compound & method & thermal ionization energy of the first trapped electron [eV] & first-electron optical trap depth [eV] & effective U [eV] \\
\hline
vacancy (CN = 4 site) neighboring Sn (HfO2 host, Δμ(O) = −3.9 eV) & VASP (PBEsol, Makov-Payne) & 2.02 & 3.41 & -0.494 \\